DFT results

Calculations on a Zn atom (bonded to 4 O; 3.92 Å from the defect) at an O vacancy holding one H (charge +1; as H on metal; the missing O was bonded to 2 In and 2 Zn; nearest metals Zn at 1.9 Å, In at 2.1 Å, In at 2.9 Å, Zn at 3.1 Å and Ga at 3.1 Å) in amorphous 3:1:2 indium-gallium-zinc oxide with r²SCAN (remark: not checked against measurements; a learned potential made the glass; without the cell's charged background, about 0.2 eV higher per unit of positive charge; with the core hole its sign may differ) yield a Zn 1s binding energy shift in the initial-state approximation, relative to the Zn mean in the pristine film of 0.31 eV and a Zn 1s binding energy shift in the initial-state approximation, relative to the same atom without the defect of 0.28 eV.
With r²SCAN+rVV10, we obtain for an M-phase (P21/c) ZrO₂ (1̄01) film with 8 layers of metal ions and vacuum on both sides (surface loading of 1 HF for every 35 Å² of each face) (remark: not checked against measurements) a mean nearest-neighbor cation–anion distance in cation layer 1 from the surface (two-face average) of 2.091 Å, a mean nearest-neighbor cation–anion distance in cation layer 2 from the surface (two-face average) of 2.143 Å, a mean nearest-neighbor cation–anion distance in cation layer 3 from the surface (two-face average) of 2.144 Å and a mean nearest-neighbor cation–anion distance in cation layer 4 from the surface (two-face average) of 2.143 Å.
With a collision-limit estimate on CCSD(T)//PBE0-D3(BJ), we obtain for the gas-phase reaction BiEtCl2 → BiCl2 + Et (remark: not checked against measurements) a log10 of an upper bound on the high-pressure rate constant in s⁻¹ at 200 °C of -3.0, a log10 of an upper bound on the high-pressure rate constant in s⁻¹ at 300 °C of 0.9 and a log10 of an upper bound on the high-pressure rate constant in s⁻¹ at 400 °C of 3.7.
Calculations on an ordered monolayer of the phosphonic acid C18H39O3P (R-PO(OH)2 → RPO3H* + H*, R = octadecyl, H* on a surface anion) on bare monoclinic WO3(001) with r²SCAN+rVV10 on rev-vdW-DF2 geometries (remark: this kind of calculation missed its lab check; at one density or more, protons moved, so the layer isn't quite the equation's product) yield a coverage Γ with the lowest energy per adsorbed molecule (1.84 or 3.69) of 3.69 molecules/nm².
Calculations on single Ir atom on suspended single-layer 1T-HfS₂ with one V_S in the top face (transition-state structure for through-plane migration across the sheet) with r²SCAN+rVV10 yield an energy penalty for distorting the sheet of 1.64 eV.
With transition-state theory on CCSD(T)//PBE0-D3(BJ), we obtain for the gas-phase reaction ZnEt2 + H2O → ZnEt(OH) + C2H6 (remark: not checked against measurements; the barrier from the reactants' complex may be much higher) a log10 of the effective first-order rate constant in s⁻¹ for 100 Pa of coreactant at 200 °C of -5.7, a log10 of the effective first-order rate constant in s⁻¹ for 100 Pa of coreactant at 300 °C of -4.3 and a log10 of the effective first-order rate constant in s⁻¹ for 100 Pa of coreactant at 400 °C of -3.2.
With r²SCAN on r²SCAN+rVV10 geometries, we obtain for a Mg atom (in C5H5Mg; bonded to 5 C, and to 2 Ru and Al of the surface) of reacted MgCp2 (split into C5H5Mg (on Al and Ru) and C5H5 (on Ru)) on clean RuAl(110) surface (adsorbate coverage of 1.00 per nm²) (remark: other products may be lower) an atoms-in-molecules (AIM) charge on Mg in the ground state of 1.51 e, a Bader atomic charge q(Mg) in the core-hole final state, hole charge counted of 1.21 e and a screening electrons gained by the adsorbate with the core hole (Bader count, which overstates charge transfer) of 1.25.
Calculations on a Ni substitutional on In in bixbyite In₂O₃ (charge -1, spin 1, on the In site with 6 O at a mean 2.18 Å, about S6 symmetry, nucleus: O with 4 In at 2.13 to 2.23 Å, 4.55 Å from the atom with the most spin, mean of 6 alike) with HSE06 yield a ¹⁷O A-tensor eigenvalue of smallest magnitude of -0.23 MHz, a ¹⁷O A-tensor eigenvalue of intermediate magnitude of -0.34 MHz, a largest-magnitude principal value of the ¹⁷O hyperfine tensor of -0.87 MHz and an A_iso^core(¹⁷O) of 0.10 MHz.
Calculations on the reaction GaBr3* → Ga vacancy + GaBr3(g) at a top Ga atom (originally bonded to 3 F and 2 O) on fluorinated β-Ga2O3(010), with 11.6 F per nm² (1.37 nm² cell) with HSE06-D3(BJ)//r²SCAN+rVV10 (remark: not checked against measurements; a state may be metastable; the surface is metastable, as it has a lower form) yield a desorption energy of the volatile etch product of 3.54 eV.
Calculations on the reaction AlMe3 → AlMe2* + Me* (AlMe3 = trimethylaluminium) at a full inhibitor layer of acetic acid (bound by AcOH + OH* → C2H3O2* + H2O; 5.4 per nm²), less one molecule per cell, on amorphous Al₂O₃ surface bearing 7.2 OH groups per nm² (surface cell area 1.11 nm², p = 10 Pa) with transition-state theory on ωB97M-V//r²SCAN+rVV10 (remark: not checked against measurements; from a constrained structure, not a true saddle; one patch of a glass that a learned potential made; the reference layer relaxed to a lower form; the slab has a lower form; with estimated vibrations) yield a log10 of the forward rate constant from the adsorbed state (s⁻¹) at 250 °C of -11.7.
Calculations on CH₃C(CH₂)O* → CH₃CCH₂* + O* on Mo(110) with harmonic transition-state theory on rev-vdW-DF2 (remark: this method missed its lab check on barriers) yield a log10 kf(200 °C) in s⁻¹ of 7.1, a log10 kf(300 °C) in s⁻¹ of 8.2, a log10 kf(400 °C) in s⁻¹ of 9.0 and a log10(k_rev/s⁻¹) at 300 °C, per site at unit coverages of -6.0.
Calculations on a Te substitutional on C in 4H-SiC (1×10²⁰ cm⁻³ neutral defects on carbon k sites in 4H, averaged over crystal directions) with r²SCAN + T-matrix and Boltzmann transport (remark: this method missed its lab check) yield a lattice thermal conductivity reduction at 300 K of 68 % and an excess thermal resistivity at 300 K of 5.0 m K/kW.